Al<sub>2</sub>Pd (Pnma), substitutional Ga on the Al site (10-fold site), 1 out of 16
functional: HISS
density of states within about 0.4 eV of the Fermi energy: 0.159 states/eV per atom

InAg<sub>2</sub> (I4<sub>1</sub>/amd), (001) surface, d<sub>slab</sub> = 12.6 Å
functional: vdW-DF2
density of states within about 0.2 eV of the Fermi energy: 0.389 states/eV per atom

AlMg<sub>3</sub>Sr<sub>4</sub> (P4/mmm)
functional: SevenNet-0 (machine-learned potential)
remark: without LO-TO splitting
highest phonon wavenumber at q = 0 (without LO–TO splitting): 146 cm⁻¹

NiCa<sub>4</sub> (R-3m), substitutional Zn on the Ni site, 1 out of 7
functional: DFT-LDA
remark: doubtful: it includes the strain energy of another functional's geometry
substitution energy E<sub>sub</sub>: -0.1 eV

tetragonal Ni2InZn (#139)
functional: DFT (r2SCAN)
density of states within about 0.4 eV of the Fermi energy: 0.538 states/eV per atom

AlZnSrBa (R3m), (11-20) surface, d<sub>slab</sub> = 8.9 Å
functional: DFT (PBEsol)
density of states within about 0.2 eV of the Fermi energy: 1.203 states/eV per atom

Hf2TaNbO8 (Cmm2), neutral O vacancy (site 3 of 4), 24-atom cell
functional: hybrid DFT (HSE06)
remark: doubtful: the average over energy may be far from the value at the Fermi level itself, and can even change the other way
density of states within about 0.4 eV of the Fermi energy: 0.167 states/eV per atom

Rb4ZnP2 (R-3m)
functional: DFT (PBEsol)
electron band mass: 0.26 m_e

Rh<sub>2</sub>FeTi<sub>3</sub> (P4/mmm), (110) surface, d<sub>slab</sub> = 8.2 Å
functional: DFT-LDA
workfunction: 4.5 eV

Al<sub>2</sub>ZnO<sub>4</sub> spinel (Fd-3m), substitutional Pd on the Al site, 1 out of 8
functional: DFT-LDA
total magnetization of the cell: 1 μ_B
maximum atom-resolved spin moment: 0.546 μ_B

Ga<sub>3</sub>Ag<sub>3</sub>Mg (R-3)
functional: r²SCAN+D3(BJ)
mean atomic volume: 19 Å³ per atom

GaGeS3 (P-31m)
functional: BEEF-vdW
median of the optical transition energies: 5.074 eV

pyrochlore Sn<sub>2</sub>La<sub>2</sub>O<sub>7</sub>, substitutional Rh on the Sn site, 1 out of 8
functional: DFT (r2SCAN)
remark: doubtful
computed width of the largest electronic gap close to E<sub>F</sub>: 1.699 eV
experiment: undoped Sn2La2O7 (pyrochlore, Fd-3m): band gap = 4.5 eV

ZnNa<sub>2</sub>Ge<sub>2</sub>Se<sub>6</sub> (Fmmm), substitutional As on the Se site (2-fold site), 1 out of 24
functional: PBEsol+D3
total magnetization of the cell: 1 μ_B
maximum atom-resolved spin moment: 0.276 μ_B

Al<sub>3</sub>Ga<sub>2</sub>InSb<sub>6</sub> (Cm), substitutional Si on the Ga site (site 2 of 2), 1 out of 6
functional: DFT (r2SCAN)
remark: doubtful
substitution energy E<sub>sub</sub>: 1.4 eV

Fe<sub>2</sub>MgBa<sub>3</sub>O<sub>9</sub> (P-3m1), neutral Fe-site vacancy, calculated in a cell of 30 atoms
functional: hybrid DFT (HSE06)
computed width of the largest electronic gap close to E<sub>F</sub>: 1.591 eV
computed E<sub>LUMO</sub> − E<sub>HOMO</sub>: 1.591 eV
total magnetization of the cell: 2 μ_B
maximum atom-resolved spin moment: 2.758 μ_B

AuTa<sub>8</sub> (C2/m)
functional: DFT (r2SCAN)
a: 10.26 Å
b-axis length: 9.660 Å
c-axis length: 3.450 Å
crystallographic density D<sub>x</sub>: 16.96 g/cm^3
average nearest-neighbor distance: 2.838 Å
mean nearest-neighbour (NN) distance of gold for a coordination number of 14: 3.055 Å

ordered In<sub>0.5</sub>Ga<sub>0.5</sub>Se (P-6m2), substitutional Mg on the Ga site (next to 1 In and 3 Se), 1 out of 12
functional: rVV10
substitution energy E<sub>sub</sub>: -0.4 eV

Sc<sub>3</sub>Lu<sub>5</sub>C<sub>6</sub> (P1)
functional: DFT-LDA
computed band gap E<sub>g</sub>: 0.4 eV

SnMgBaAs<sub>2</sub> (Cc), substitutional K on the Ba site, 1 out of 6
functional: DFT (PBEsol)
substitution energy E<sub>sub</sub>: 1.3 eV

Ag2MnSnS4 (I-4), Sb substituting for Sn, 1 in 4
functional: SevenNet-l3i5 (machine-learned potential)
substitution energy E<sub>sub</sub>: 0.9 eV

SnIrHf (F-43m)
functional: hybrid DFT (HSE06)
density of states within about 0.2 eV of the Fermi energy: 0.979 states/eV per atom
average Fermi velocity: 3.438 10⁵ m/s

ordered Si<sub>0.5</sub>Ge<sub>0.25</sub>Sn<sub>0.25</sub> (R-3m), substitutional Sb on the Si site (next to 3 Ge and 1 Sn), 1 out of 16
functional: DFT (PBEsol)
substitution energy E<sub>sub</sub>: 0.4 eV

Co2Pt (C2/m), (100) surface, 3.9 Å film
functional: PBEsol+SOC
E<sub>surf</sub>: 2.6 J/m2